Computed values

WC run on CrB-type YSi (Cmcm) finished: D(E) averaged from about 0.2 eV below to about 0.2 eV above EF = 0.532 states/eV per atom, average Fermi velocity = 4.393 10⁵ m/s